Computed values

| Crystal | Symmetry | System | Method | Remark | Result |
|---|---|---|---|---|---|
| intermetallic MgTi₅ | P6̄m2, No. 187 | (112̄0) slab, film thickness 8.8 Å | HSE06 hybrid DFT | - | DOS within ~0.2 eV of E_F 0.549 states/eV per atom |
| indium telluride In₂Te | - | film, in (100) orientation,, approximately 9 Å thick, with Au on the outermost In sites | SOGGA | - | DOS within ~0.2 eV of E_F 0.553 states/eV per atom |
| Mg3RhAg2 | P-3m1 | (10-10) surface, 3.9 Å film | r2SCAN+D3(BJ)-ATM | - | DOS within ~0.2 eV of E_F 0.319 states/eV per atom |
| YCuSb2 | P4/nmm | - | rev-vdW-DF2 | - | DOS within ~0.2 eV of E_F 0.303 states/eV per atom |
| intermetallic Mg₅Pt₂ | C2/c, No. 15 | (0 0 1) slab, film thickness 7.5 Å | DFT (PBEsol) | - | DOS within ~0.2 eV of E_F 0.437 states/eV per atom |
| intermetallic Sr₂Au₃Al₆ | P6̄2m, No. 189 | (101̄0) slab, film thickness 20.6 Å | SG4 | - | DOS within ~0.2 eV of E_F 0.473 states/eV per atom |
| ScHfTi2Sb2 | I4mm | - | DFT (PBEsol) | - | DOS within ~0.2 eV of E_F 0.788 states/eV per atom; VRH shear modulus G 53.89 GPa; Hill-averaged Young's modulus 139.8 GPa; C11 150.6 GPa; C12 93.74 GPa; C13 88.14 GPa |
| Heusler GaNi₂Zr | Fm3̄m, No. 225 | (1 1 0) slab, film thickness 10.7 Å | DFT (PBEsol) | - | DOS within ~0.2 eV of E_F 0.657 states/eV per atom |
| intermetallic Y₂Pt₂Sn | P4/mbm, No. 127 | (1 0 0) slab, film thickness 7.6 Å | N12 | - | DOS within ~0.2 eV of E_F 0.627 states/eV per atom |
| intermetallic Y₂Pd₂Au | P4/mbm, No. 127 | - | DFT (PBEsol) | doubtful | DOS within ~0.2 eV of E_F 0.532 states/eV per atom |
| Au2CuSn4 | C2/m | (001) surface, 17.6 Å film | HSE06 hybrid DFT | - | DOS within ~0.2 eV of E_F 0.332 states/eV per atom |
| Sr3Zn2Sn4 | - | (110) film, about 9 Å thick (on the ordered crystal's own axes), with Pb for the outermost Sn | r2SCAN meta-GGA | - | DOS within ~0.2 eV of E_F 0.487 states/eV per atom |
| Mg3Sc4Cu | P4/mmm | - | r2SCAN meta-GGA | - | DOS within ~0.2 eV of E_F 0.913 states/eV per atom |
| intermetallic HfIrSn | F4̄3m, No. 216 | (1 1 0) slab, film thickness 11.1 Å | optB88-vdW | - | DOS within ~0.2 eV of E_F 0.926 states/eV per atom |
| calcium ruthenium nickel silicide CaRuNiSi₂ | I4̄m2, No. 119 | (1 0 0) slab, film thickness 7.9 Å | HSE06 hybrid DFT | - | DOS within ~0.2 eV of E_F 0.336 states/eV per atom |
| Hf2Rh2In | P4/mbm | - | BLYP | doubtful | DOS within ~0.2 eV of E_F 0.609 states/eV per atom |
| intermetallic Hf₂ZrNi | P4/mmm, No. 123 | (1 1 0) slab, film thickness 8.9 Å | WC | - | DOS within ~0.2 eV of E_F 1.042 states/eV per atom |
| intermetallic WCr₄ | I4/m, No. 87 | - | DFT-LDA | - | DOS within ~0.2 eV of E_F 0.735 states/eV per atom |
| intermetallic V₃Al | P4/mmm, No. 123 | (1 1 0) slab, film thickness 8.6 Å | DFT (PBEsol) | - | DOS within ~0.2 eV of E_F 1.058 states/eV per atom |
| magnesium gallium nitride Mg₆Ga₂N | Fm3̄m, No. 225 | - | rev-vdW-DF2 | - | DOS within ~0.2 eV of E_F 0.421 states/eV per atom |
| intermetallic SrPdAl₃ | - | film, in (100) orientation,, thickness t ≈ 13 Å | HISS | doubtful | DOS within ~0.2 eV of E_F 0.394 states/eV per atom |
| intermetallic Zr₃Au₂Zn₄ | C2/m, No. 12 | (0 0 1) slab, film thickness 14.0 Å | r2SCAN meta-GGA | - | DOS within ~0.2 eV of E_F 0.650 states/eV per atom |
| thorium iridium silicide ThIrSi₃ | I4mm, No. 107 | (1 0 0) slab, film thickness 4.2 Å | TASK | - | DOS within ~0.2 eV of E_F 0.415 states/eV per atom |
| Mo8Cr | I4/mmm | (100) surface, 9.3 Å film | HSE06 hybrid DFT | - | DOS within ~0.2 eV of E_F 0.641 states/eV per atom |